When Zn$_{2}$Ag$_{3}$Ca (space group Cmcm, #63) is calculated with r2SCAN meta-GGA, the bare Drude plasma energy is 5.33 eV, the lowest bare plasma energy over all polarisations is 3.85 eV, the lowest plasmon energy is 8.81 eV, the plasmonic FOM (−Re ε/Im ε) at 633 nm is 1.0, the solar absorptivity of the opaque material is 26 % and the luminous transmittance of a 10 nm thick film is 30 %.
We ran r2SCAN meta-GGA on Zn$_{5}$Cu$_{2}$Sc (space group Immm, #71) and found that its bare Drude plasma energy is 6.10 eV, its lowest bare plasma energy over all polarisations is 5.44 eV, its lowest plasmon energy is 12.67 eV, its plasmonic FOM (−Re ε/Im ε) at 633 nm is 0.38, its solar absorptivity of the opaque material is 33 % and its luminous transmittance of a 10 nm thick film is 22 %.
We ran r2SCAN meta-GGA on InAu$_{3}$Ag$_{4}$ (space group C2/m, #12) and found that its bare Drude plasma energy is 7.66 eV, its lowest bare plasma energy over all polarisations is 7.16 eV, its plasmonic FOM (−Re ε/Im ε) at 633 nm is 2.7, its solar absorptivity of the opaque material is 18 %, its luminous transmittance of a 10 nm thick film is 43 % and its width of the energy range where the principal components of Re ε differ in sign is 0.00 eV.
We ran r2SCAN meta-GGA on GaCu$_{5}$Y$_{6}$ (space group Cmmm, #65) and found that its bare Drude plasma energy is 3.52 eV, its lowest bare plasma energy over all polarisations is 3.38 eV, its lowest plasmon energy is 12.18 eV, its plasmonic FOM (−Re ε/Im ε) at 633 nm is 0.15, its solar absorptivity of the opaque material is 43 % and its luminous transmittance of a 10 nm thick film is 42 %.
When Ga$_{2}$InMgBa (space group I$\bar{4}$m2, #119) is calculated with r2SCAN meta-GGA, the bare Drude plasma energy is 4.08 eV, the lowest bare plasma energy over all polarisations is 3.43 eV, the lowest plasmon energy is 11.35 eV, the solar absorptivity of the opaque material is 44 %, the luminous transmittance of a 10 nm thick film is 21 % and the width of the energy range where the principal components of Re ε differ in sign is 0.00 eV.
When Zr5In4Ga (space group P4/mmm) is calculated with r2SCAN meta-GGA, the bare Drude plasma energy is 4.49 eV, the lowest bare plasma energy over all polarisations is 2.44 eV, the lowest plasmon energy is 14.50 eV, the solar absorptivity of the opaque material is 46 %, the luminous transmittance of a 10 nm thick film is 29 % and the width of the energy range where the principal components of Re ε differ in sign is 0.00 eV.
We ran r2SCAN meta-GGA on AlCuNi$_{6}$ (space group P4/mmm, #123) and found that its bare Drude plasma energy is 5.00 eV, its lowest bare plasma energy over all polarisations is 4.78 eV, its plasmonic FOM (−Re ε/Im ε) at 633 nm is 0.52, its solar absorptivity of the opaque material is 30 %, its luminous transmittance of a 10 nm thick film is 23 % and its width of the energy range where the principal components of Re ε differ in sign is 0.00 eV.
We ran r2SCAN meta-GGA on AlZnPt$_{6}$ (space group P4/mmm, #123) and found that its bare Drude plasma energy is 5.87 eV, its lowest bare plasma energy over all polarisations is 5.72 eV, its solar absorptivity of the opaque material is 37 %, its luminous transmittance of a 10 nm thick film is 12 %, its width of the energy range where the principal components of Re ε differ in sign is 0.00 eV and its average interband ε₂ between 800 and 2500 nm is 26.
When ZnNi$_{2}$Ti (space group Fm$\bar{3}$m, #225) is calculated with r2SCAN meta-GGA, the bare Drude plasma energy is 4.62 eV, the lowest plasmon energy is 6.41 eV, the solar absorptivity of the opaque material is 43 %, the luminous transmittance of a 10 nm thick film is 17 % and the average interband ε₂ between 800 and 2500 nm is 30.
When BiGa$_{2}$In$_{4}$ (space group Cmmm, #65) is calculated with r2SCAN meta-GGA, the bare Drude plasma energy is 7.26 eV, the lowest bare plasma energy over all polarisations is 6.62 eV, the lowest plasmon energy is 12.11 eV, the plasmonic FOM (−Re ε/Im ε) at 633 nm is 1.0, the solar absorptivity of the opaque material is 18 % and the luminous transmittance of a 10 nm thick film is 11 %.
We ran r2SCAN meta-GGA on Ti5Al2C3 (space group R-3m) and found that its bare Drude plasma energy is 3.48 eV, its lowest bare plasma energy over all polarisations is 1.57 eV, its lowest plasmon energy is 16.71 eV, its solar absorptivity of the opaque material is 49 %, its luminous transmittance of a 10 nm thick film is 27 % and its width of the energy range where the principal components of Re ε differ in sign is 0.00 eV.
We ran r2SCAN meta-GGA on Ba2RhPd3Sn4 (space group P-4m2) and found that its bare Drude plasma energy is 4.22 eV, its lowest bare plasma energy over all polarisations is 2.70 eV, its lowest plasmon energy is 11.37 eV, its plasmonic FOM (−Re ε/Im ε) at 633 nm is 0.69, its solar absorptivity of the opaque material is 37 % and its luminous transmittance of a 10 nm thick film is 42 %.
We ran r2SCAN meta-GGA on NiCoLa$_{4}$ (space group P2$_{1}$/m, #11) and found that its bare Drude plasma energy is 2.19 eV, its lowest bare plasma energy over all polarisations is 1.40 eV, its lowest plasmon energy is 10.82 eV, its plasmonic FOM (−Re ε/Im ε) at 633 nm is 0.20, its solar absorptivity of the opaque material is 39 % and its luminous transmittance of a 10 nm thick film is 22 %.
We ran r2SCAN meta-GGA on In$_{4}$La$_{5}$Ge (space group P4/mmm, #123) and found that its bare Drude plasma energy is 3.00 eV, its lowest bare plasma energy over all polarisations is 2.93 eV, its lowest plasmon energy is 11.75 eV, its plasmonic FOM (−Re ε/Im ε) at 633 nm is 0.14, its solar absorptivity of the opaque material is 40 % and its luminous transmittance of a 10 nm thick film is 21 %.
When Ta$_{9}$Ir$_{2}$S$_{6}$ (space group P$\bar{6}$2m, #189) is calculated with r2SCAN meta-GGA, the bare Drude plasma energy is 1.86 eV, the lowest bare plasma energy over all polarisations is 0.84 eV, the lowest plasmon energy is 21.86 eV, the solar absorptivity of the opaque material is 49 %, the luminous transmittance of a 10 nm thick film is 24 % and the width of the energy range where the principal components of Re ε differ in sign is 0.00 eV.
We ran r2SCAN meta-GGA on Pd$_{12}$YLa$_{3}$ (space group P4/mmm, #123) and found that its bare Drude plasma energy is 4.24 eV, its lowest plasmon energy is 1.06 eV, its transparency window width above the plasmon energy is 0.41 eV, its solar absorptivity of the opaque material is 52 %, its luminous transmittance of a 10 nm thick film is 18 % and its width of the energy range where the principal components of Re ε differ in sign is 0.00 eV.
We ran r2SCAN meta-GGA on Nb2Co3Zn (space group P63/mmc) and found that its bare Drude plasma energy is 3.00 eV, its lowest bare plasma energy over all polarisations is 2.94 eV, its lowest plasmon energy is 18.72 eV, its solar absorptivity of the opaque material is 37 %, its luminous transmittance of a 10 nm thick film is 15 % and its width of the energy range where the principal components of Re ε differ in sign is 0.00 eV.
When TlLa5Te4 (space group I4/m) is calculated with r2SCAN+rVV10, the bare Drude plasma energy is 2.87 eV, the lowest bare plasma energy over all polarisations is 2.70 eV, the lowest plasmon energy is 10.52 eV, the solar absorptivity of the opaque material is 60 %, the luminous transmittance of a 10 nm thick film is 55 % and the width of the energy range where the principal components of Re ε differ in sign is 0.00 eV.
We ran r2SCAN meta-GGA on Ni2RhGe (space group Fmmm) and found that its bare Drude plasma energy is 2.66 eV, its lowest bare plasma energy over all polarisations is 2.14 eV, its lowest plasmon energy is 18.15 eV, its plasmonic FOM (−Re ε/Im ε) at 633 nm is 0.02, its solar absorptivity of the opaque material is 38 % and its luminous transmittance of a 10 nm thick film is 15 %.
When IrMo$_{2}$Ta$_{3}$ (space group Cmmm, #65) is calculated with r2SCAN meta-GGA, the bare Drude plasma energy is 4.55 eV, the lowest bare plasma energy over all polarisations is 4.27 eV, the lowest plasmon energy is 16.15 eV, the solar absorptivity of the opaque material is 38 %, the luminous transmittance of a 10 nm thick film is 11 % and the width of the energy range where the principal components of Re ε differ in sign is 0.00 eV.
We ran r2SCAN meta-GGA on Cu$_{4}$Er$_{3}$Ge$_{4}$ (space group Immm, #71) and found that its bare Drude plasma energy is 3.25 eV, its lowest bare plasma energy over all polarisations is 2.59 eV, its lowest plasmon energy is 16.08 eV, its solar absorptivity of the opaque material is 51 %, its luminous transmittance of a 10 nm thick film is 27 % and its width of the energy range where the principal components of Re ε differ in sign is 0.00 eV.
We ran r2SCAN meta-GGA on Pt$_{2}$Fe (space group Cmcm, #63) and found that its bare Drude plasma energy is 5.62 eV, its lowest bare plasma energy over all polarisations is 4.52 eV, its plasmonic FOM (−Re ε/Im ε) at 633 nm is 0.25, its solar absorptivity of the opaque material is 33 %, its luminous transmittance of a 10 nm thick film is 15 % and its width of the energy range where the principal components of Re ε differ in sign is 0.00 eV.
We ran r2SCAN meta-GGA on Ba3CaZn3 (space group Cmcm) and found that its bare Drude plasma energy is 2.27 eV, its lowest bare plasma energy over all polarisations is 1.88 eV, its lowest plasmon energy is 8.73 eV, its plasmonic FOM (−Re ε/Im ε) at 633 nm is 0.95, its solar absorptivity of the opaque material is 36 % and its luminous transmittance of a 10 nm thick film is 45 %.
We ran r2SCAN+rVV10 on LaCa$_{3}$Te$_{4}$ (space group Cmmm, #65) and found that its bare Drude plasma energy is 2.94 eV, its lowest bare plasma energy over all polarisations is 2.76 eV, its lowest plasmon energy is 1.10 eV, its threshold photon energy ħω_ib for interband absorption is 1.22 eV, its transparency window width above the plasmon energy is 0.12 eV and its solar absorptivity of the opaque material is 75 %.